ωB97M-V/SMD//B3LYP-D4 with no outer waters predicts that the monoanion [Sb(HO2)(OH)5]⁻ in water solution (octahedral, singlet, ligand bound by 1 O, protonated at O; ligand, in any protonation state: peroxide) has a Wiberg bond order between antimony and the coordinating oxygen of the ligand of 0.48, a lowest Wiberg index between antimony and a hydroxo ligand of 0.55 and a highest WBI among the Sb–OH bonds of 0.59.